Simulation summary

freestanding ZrO2 membrane with (001) faces and 6 cation layers, derived from the polar oIII polymorph (Pca2_1), polar axis: c, biaxial strain: -3%, adsorbates per 25 Å² cell: 1 OH⁻ (positive face) + 1 H⁺ (negative face) by one-shot HSE06 on r2SCAN+rVV10 orbitals and geometries (remark: not checked against measurements; sensitive to the arrangement of H; the k-mesh can miss a band edge) => electron affinity E_vac − EC (bulk EC, surface with positive bound polarization charge) 1.85 eV, EA (bulk band edge, negative polar face) 2.59 eV
freestanding Hf0.5Zr0.5O2 membrane with (010) faces and 6 cation layers, derived from the polar oIII polymorph (Pca2_1), P ∥ c, alternating Hf/Zr planes, 2 NH3(ads)/27 Å² on each face by r2SCAN+rVV10 (remark: not checked against measurements; sensitive to the arrangement of H; the k-mesh can miss a band edge) => mean electron affinity χ of the two faces, referenced to the bulk conduction band minimum -0.06 eV
substrate-free HfO2 film 2 cation layers thick, cut parallel to the (001) plane of the monoclinic P21/c crystal, surface oxygen replaced by fluorine (2 F per O), 2 O exchanged per side per 26 Å² by one-shot HSE06 on r2SCAN+rVV10 orbitals and geometries (remark: not checked against measurements; the k-mesh can miss a band edge) => mean electron affinity χ of the two faces, referenced to the bulk conduction band minimum 4.63 eV